DFT results

wurtzite AlN with Mg on 8.33% of the cation sites and Si on 8.33% of the cation sites (stress-free, one quasi-random Al40Mg4Si4N48 cell, uniform polarization reversal through the layered hexagonal structure) was studied in r2SCAN+rVV10, where its mean travel of the anions relative to the cations equals 1.180 Å and its effective charge of an anion over its travel equals -2.98 e.

polar orthorhombic (Pca21) Hf0.5Zr0.5O2 with Sc on 6.25% of the cation sites and compensating vacancies on 1.56% of the O sites ((001) film with εxx = εyy = 0% in the film plane, one Hf15Zr15Sc2O63 SQS supercell, homogeneous reversal via space group Pbcm, O atoms traversing the cation planes) was studied in r2SCAN+rVV10, where its mean travel of the anions relative to the cations equals 0.703 Å and its effective charge of an anion over its travel equals -2.02 e.

germanium-doped ZrO2 in the polar Pca2_1 phase, Ge on 6.25% of cation sites (ε = +2% (biaxial), (111) film, Zr30Ge2O64 SQS supercell, uniform P reversal, spacer and polar layers trading places) was studied in r2SCAN+rVV10 (remark: the polar phase is strongly distorted), where its mean travel of the anions relative to the cations equals 0.394 Å and its effective charge of an anion over its travel equals -1.92 e.

polar orthorhombic (space group No. 29) Hf0.5Zr0.5O2 with Ca on 3.12% of cation sites, compensating V_O on 1.56% and uncompensated V_O on 1.56% of O sites (σ = 0, one Zr16Hf15CaO62 SQS supercell, coherent polarization reversal with polar/spacer layer exchange) was studied in r2SCAN+rVV10, where its mean travel of the anions relative to the cations equals 0.522 Å and its effective charge of an anion over its travel equals -2.01 e.

wurtzite-type AlN with calcium substituted on 8.33% and silicon on 8.33% of the cation sites ((0001)-oriented film at +1% epitaxial strain, biaxial, one Al40Ca4Si4N48 special quasirandom structure, uniform switching through the hexagonal layered (h-BN-type) phase) was studied in r2SCAN+rVV10, where its mean travel of the anions relative to the cations equals 1.156 Å and its effective charge of an anion over its travel equals -3.01 e.

Within r2SCAN+rVV10, polar orthorhombic (Pca21) HfO2 with Mg on 3.12% of the cation sites and compensating vacancies on 1.56% of the O sites (ε = -1% (biaxial), (001) film, Hf31MgO63 SQS supercell, uniform P reversal, spacer and polar layers trading places) is found to have a mean travel of the anions relative to the cations of 0.564 Å and an effective charge of an anion over its travel of -1.99 e.

polar orthorhombic (Pca2_1) Hf0.5Zr0.5O2, Y on 6.25% of cation sites, Ce on 3.12% of cation sites, compensating O vacancies on 1.56% of O sites (σ = 0, one Zr15Hf14Y2CeO63 SQS supercell, coherent polarization reversal with polar/spacer layer exchange) was studied in r2SCAN+rVV10, where its mean travel of the anions relative to the cations equals 0.512 Å and its effective charge of an anion over its travel equals -1.95 e.

o-ZrO2 (Pca2₁, polar) ((001) film at +1% in-plane biaxial strain, single-domain switching via the tetragonal structure) was studied in r2SCAN+rVV10, where its mean travel of the anions relative to the cations equals 0.555 Å and its effective charge of an anion over its travel equals -1.93 e.